{"formula": "Th2PuSe3", "sg": "P-3m1", "xc": "r2SCAN+rVV10", "Fermi-level density of states g(EF) in the presence of SOC [per eV per atom]": 0.83}